{"formula": "non-crystalline GeS2", "case": "one NH3 molecule", "xc": "transition-state theory on r2SCAN on r2SCAN+rVV10 geometries", "remark": "not checked against measurements; a learned potential made the glass; uncertain by an order of magnitude or more; a real film may be far more permeable; in some cells one of the path's saddles is unconfirmed, so the barrier may be too low, or a lower path may be missing, or the barrier is only a lower bound for its path, or the top is approximate, as no saddle converged", "log10 permeability in mol/(m s Pa) at 200 °C (dilute-gas limit, median of 5 cells)": -18.1, "log10 permeability in mol/(m s Pa) at 400 °C (dilute-gas limit, median of 5 cells)": -17.3}